Crystal  Symmetry  System  Functional  Result
hexagonal Zr$_3$Ru$_3$SiP$_2$  P-62m  -  DFT (r2SCAN)  theoretical density 7.99 g/cm^3; formation energy ΔE$_{cp}$ relative to the most competing phases -41 meV/atom; cohesive energy E$_c$ 6.45 eV per atom; Fermi-level density of states 0.47 per eV per atom
cubic U$_2$Ni$_{21}$B$_6$  Fm-3m  (1 1 1) face  RPBE  RPBE ΔE$_{ads}$(*H) -0.53 eV
CaRhO3  Cmcm  -  DFT (PBEsol)  incompressibility 171 GPa
orthorhombic Fe$_2$GeO$_4$  Pnma  -  r²SCAN+U  shear modulus 34 GPa; Young's modulus E 94 GPa
PmCu3  P63/mmc  -  DFT (r2SCAN)  enthalpy of formation -0.12 eV per atom
ScZrNi2Sn2  R3m  -  DFT (r2SCAN)  enthalpy of formation -0.69 eV per atom
triclinic Hf$_7$RuO$_{16}$  P1  -  DFT (r2SCAN)  atomic volume 11.1 Å^3/atom
W10O29  P2/m  -  DFT (r2SCAN)  incompressibility 170 GPa
rhombohedral NiPtF$_6$  R-3  -  hybrid DFT (HSE06)  theoretical minimum direct band gap 4.33 eV
triclinic Mg$_2$CdZn$_2$S$_5$  P1  -  DFT (r2SCAN)  net magnetization 0.00 μB per atom
cubic Cs$_2$AgScCl$_6$  Fm-3m  -  r²SCAN+rVV10  enthalpy of formation -2.17 eV per atom
Ta4MoAs4  I4/m  -  DFT (r2SCAN)  theoretical density 11.32 g/cm^3; formation energy ΔE$_{cp}$ relative to the most competing phases -12 meV/atom; cohesive energy E$_c$ 6.01 eV per atom; Fermi-level density of states 0.30 per eV per atom
Pd5Au2Sb  I4/mmm  (101) surface  DFT (r2SCAN)  surface energy γ 1.36 J m⁻²
cubic Ga$_7$AlP$_8$  F-43m  -  DFT (r2SCAN)  theoretical bandgap 1.86 eV
tetragonal Ta$_4$W  I4/m  -  DFT (PBEsol)  atomic volume 17.2 Å^3/atom
tetragonal Sr$_8$Bi$_5$Cl  I-4  -  r²SCAN+rVV10  theoretical density 5.82 g/cm^3; formation energy ΔE$_{cp}$ relative to the most competing phases 43 meV/atom; cohesive energy E$_c$ 3.43 eV per atom